crystal & system & method & calculated E_g (direct) [eV] \\
\hline
Al₂O₃ & (0001)-oriented slab, t ≈ 9 Å, outermost Al atoms replaced with Sc & GGA-PBEsol & 2.001 \\